VNbW2O10 (P4mm), neutral O vacancy (next to 1 Nb and 1 W), 28-atom supercell, referenced to the pure elements; r2SCAN; E_form: 5.8 eV
InAl2As2Sb (I-4m2), (100) surface, 4.2 Å film; HSE06; ionization energy: 5.5 eV
SiO2 (C2/m), C replacing O (site 8 of 8), sublattice concentration 1/24; r2SCAN; energy of substitution: 8.0 eV
Zr4GaPN2 (11-20) surface (P-6m2), slab thickness = 5.0 Å; LDA (remark: doubtful: it includes the strain energy of another functional's geometry); γ_surf: 2.1 J/m²
Ni2ZrGe2 (P4/nmm); HSE06; electronic DOS in a window of about ±0.2 eV centered on the Fermi energy: 0.313 states/eV per atom
Rh3Cu (P-6m2), neutral Rh-on-Cu antisite, 36-atom cell; HSE06; electronic DOS in a window of about ±0.4 eV centered on the Fermi energy: 1.058 states/eV per atom
SnSi4 (I-4m2), neutral Sn vacancy, 30-atom cell; r2SCAN; avg. 1NN radial relaxation around the defect (+ outward, − inward): -0.448 Å; largest atomic shift in the host crystal: 0.632 Å
Mn4FePtNi4 (P4mm); r2SCAN; electronic DOS in a window of about ±0.2 eV centered on the Fermi energy: 0.469 states/eV per atom; spin polarization near the Fermi level: -40.74 %; largest on-site spin moment: 3.834 Bohr magnetons
Ca2Pt2Ge (100) surface (Fdd2), slab thickness = 4.9 Å; r2SCAN+SOC; electronic DOS in a window of about ±0.2 eV centered on the Fermi energy: 0.496 states/eV per atom
PtNi4 (110) surface (I4/m), slab thickness = 4.0 Å; HSE06; computed electronic band gap: 0.0 eV
LaTi2Ga4, slab model of the (100) surface, about 14 Å thick, orientation given in the ordered crystal's axes, with aluminum in place of the outermost gallium; PBEsol; computed electronic band gap: 0.0 eV
Ti2Ir2Co2ZnAl (P-4m2); PBEsol+DMFT; largest local d moment surviving at long times in the paramagnet: 0.449 Bohr magnetons; largest unscreened (instantaneous) d-shell local moment: 1.567 Bohr magnetons